Q: What does r²SCAN give for the (201) surface of Cr3Rh7 (C2/m)?
A: The surface energy is 2.53 J/m2.

Task: estimate the r²SCAN result for TlHoTe4 (P4/nbm).
Answer: bulk modulus 34 GPa

Q: What does r2SCAN+rVV10 give for TlAgS (Pnma)?
A: The density is 8.56 g/cm³, the energy above competing phases is 3 meV/atom and the cohesive energy is 3.13 eV/atom.

Q: What does Boltzmann equation in r2SCAN give for Ba5Sb4 (Cmce)?
A: The share of the lattice thermal conductivity that is tunnelling between modes at 300 K by the Boltzmann equation in r2SCAN is 16.00 %, the ratio of the best direction's lattice thermal conductivity to the worst's at 300 K by the Boltzmann equation in r2SCAN is 1.15, the lattice thermal conductivity in its worst direction at 300 K by the Boltzmann equation in r2SCAN is 0.83 W/(m K), the mean width of the phonons, as a share of their frequency, at 300 K by the Boltzmann equation in r2SCAN is 2.20 % and the mean lattice thermal conductivity in r2SCAN at 300 K is 0.90 W/(m K).

Q: What does r²SCAN give for Ti3CAs (Cmcm) (spin-orbit: if heavy)?
A: The resistivity at 300 K of a square wire 8 nm wide in r2SCAN, with any correction for spin-orbit coupling is 31.6 μΩ cm.

Q: What does r²SCAN give for Cu2MnTe3 (P21/m)?
A: The net moment is 0.58 μB/atom.

Task: estimate the PBEsol result for Sc4Zn (C2/m) (wavelength: 633, thickness: 10).
Answer: least plasma energy over polarisations 2.05 eV, ratio of the second-greatest to the greatest of the three principal plasma energies 0.96, reflectance at 633 nm 57 %, plasmonic quality −ε1/ε2 at 633 nm 0.18, lightness L* 80 and redness a* 0.00

Q: What does r2SCAN+rVV10 give for TiTa6Mo5 (Cmmm)?
A: The shear modulus is 65 GPa and the Young's modulus is 177 GPa.